Simulation summary

1. 4H-silicon carbide (P6₃mc, no. 186), hydrogen interstitial (Hᵢ), 4H polytype, charge +1, Cs symmetry, atom: the defect's H, with 1 C as neighbours: DFT (r2SCAN) Einstein frequency along the stiffest axis (all other atoms fixed) 2663 cm-1, middle principal Einstein frequency of the atom with the rest of the lattice held fixed 846 cm-1, lowest principal Einstein frequency of the atom with the rest of the lattice held fixed 665 cm-1
2. diamond cubic Si (Fd-3m), vacancy of Si next to interstitial F, charge -1, Cs symmetry, atom: the defect's F, with 1 Si as neighbours: DFT (r2SCAN) (remark: the ground state's spin is unsure) Einstein frequency along the stiffest axis (all other atoms fixed) 617 cm-1, middle principal Einstein frequency of the atom with the rest of the lattice held fixed 140 cm-1, lowest principal Einstein frequency of the atom with the rest of the lattice held fixed 138 cm-1